First-principles data

Q: What does LDA give for Mg and Zr co-doped wurtzite AlN (8.33% and 8.33% of cation sites, respectively) (stress-free, one quasi-random Al40Mg4Zr4N48 cell, single domain) (remark: not checked against measurements)?
A: The piezoelectric stress coefficient e33 is 2.10 C/m², the piezoelectric stress coefficient e31 is -0.74 C/m², the piezoelectric stress coefficient e15 is -0.37 C/m² and the thin-film piezoelectric stress constant e31,f (clamped) is -1.62 C/m².

Q: What does GGA-PBEsol give for In-doped wurtzite AlN with In on 8.33% of cation sites ((0001) film at +2% biaxial strain, one quasi-random Al44In4N48 cell, single domain) (remark: not checked against measurements)?
A: The piezoelectric stress coefficient e33 is 1.89 C/m², the piezoelectric stress coefficient e31 is -0.52 C/m², the piezoelectric stress coefficient e15 is -0.23 C/m² and the thin-film piezoelectric stress constant e31,f (clamped) is -1.19 C/m².